DFT results

r²SCAN predicts that Mg3BN3 (P4/mmm) (started as Pmmm) has a formation energy from the elements of -1.0 eV/atom. LDA predicts that KGaGeSeS3 (P1) (remark: doubtful: it includes the strain energy of another functional's geometry) has a formation energy from the elements of -0.7 eV/atom. r²SCAN gives HfReB2 (Amm2) a formation energy from the elements of -0.6 eV/atom. LDA predicts that magnesium metastannate (MgSnO3) (Imma) (remark: doubtful: it includes the strain energy of another functional's geometry) has a formation energy from the elements of -2.3 eV/atom. optB88-vdW predicts that BaPdSi3 (I4mm) has a formation energy from the elements of -0.5 eV/atom. SevenNet-l3i5 (machine-learned potential) gives Ag2GeSiS4 (Fmm2) a formation energy from the elements of -0.3 eV/atom. PBEsol gives CsNa2SbSeS3 (Cm) a formation energy from the elements of -0.8 eV/atom. HSE06 gives SrCaMgP2 (Cmc2_1) a formation energy from the elements of -1.2 eV/atom. r2SCAN+rVV10 predicts that GeIn2Te4 (R-3m) has a formation energy from the elements of -0.3 eV/atom. r²SCAN gives Ga5P4As (R3m) a formation energy from the elements of -0.5 eV/atom. PBEsol gives Ba2NiHg (R3m) a formation energy from the elements of -0.2 eV/atom. LDA predicts that NaCaP (F-43m) has a formation energy from the elements of -0.9 eV/atom. r²SCAN gives TaTi3C2N2 (I4/mmm) a formation energy from the elements of -1.4 eV/atom. optB88-vdW gives LaGaSe2 (Pmn21) (remark: doubtful: it includes the strain energy of another functional's geometry) a formation energy from the elements of -1.5 eV/atom. r2SCAN+SOC gives Hf4PbGe (I422) a formation energy from the elements of -0.3 eV/atom. r²SCAN gives La6Ti3O2 (I4/mmm) a formation energy from the elements of -0.7 eV/atom.